Calculated properties

At the DFT (PBE) level, Hf(TeO3)2 (space group P21/c) shows a density of 4.52 g/cm³, an energy above competing phases of 16 meV/atom and a cohesive energy of 5.14 eV/atom.